Calculated properties

Formula	Space group	Case	Functional	Remark	Result
Sr$_{2}$CuAsO$_{6}$	No. 225	-	SevenNet-0 (machine-learned potential)	without LO-TO splitting	top optical phonon 656 cm-1
Bi$_{2}$LuAlO$_{6}$	No. 123	at the lattice parameters of Bi$_{2}$ScAlO$_{6}$	r²SCAN	-	density of states within about 0.2 eV of the Fermi level 0.108 states/eV per atom